DFT results

crystal & symmetry & case & functional & remark & result \\
\hline
SiGe7N16 & R-3 & - & HSE06 & - & volume 8.3 Å³/atom \\
Ca2Ta2O7(1 1 0) & C2/m & 5.4 Å slab & HSE12+SOC & - & calculated direct band gap 5.893 eV \\
CaScAu4Al2 & R-3m & gallium-for-aluminum substitution (Ga(Al)), site fraction 1/8 & HSE06 & doubtful: it includes the strain energy of another functional's geometry & ΔE_sub 0.29 eV \\
Au2Ag8In(1 0 0) & C2/m & 14.2 Å slab & r2SCAN & - & average nearest-neighbor distance 2.847 Å; slab thickness between the outermost nuclei 13.31 Å; smallest interatomic separation 2.761 Å \\